Simulation summary

crystal & space group & functional & atomic volume [Å³/atom] \\
\hline
cobalt titanium tungsten nitride (CoTi$_2$WN$_5$) & Cmc2$_1$ & DFT-r2SCAN & 10.8 \\
tungsten aluminum arsenide (WAl$_2$As$_4$) & P1 & r²SCAN+rVV10 & 20.5 \\